Calculated properties

We ran RPBE ΔSCF on r²SCAN+rVV10 geometries on a surface Mo atom (bonded to 10 Mo, and to 2 C and Hf of the adsorbate; 0.3 Å above the adsorbate-free surface's top heavy atom) beside intact adsorbed HfCp(NMe2)3 on adsorbate-free Mo(110) (coverage 0.89 per nm²) (remark: its lab check passed, but had no case like this; partly dissociated, with a bond stretched by over 18%) and found that its core-level Mo 3d5/2 binding energy (from the Fermi level, calibrated to one measured line) is 228.01 eV and its core-level Mo 3d5/2 binding-energy shift (relative to the substrate's own line) is 0.11 eV. When a Mo atom (in C6MoO6; bonded to 6 C, and to 2 Ta of the surface) of reacted Mo(CO)6 (split into C5MoO5 (on Ta) and CO (on Ta)) on bare θ-TaN(0001), ending in Ta (coverage 1.12 per nm²) is calculated with RPBE ΔSCF on r²SCAN+rVV10 geometries (remark: its lab check passed, but had no case like this; the surface is metastable, as it has a lower form; its calibration, in a metal, may not carry over; other products may be lower; less sure for a transition metal in a compound), the core-level Mo 3d5/2 binding energy (from the Fermi level, calibrated to one measured line) is 227.99 eV.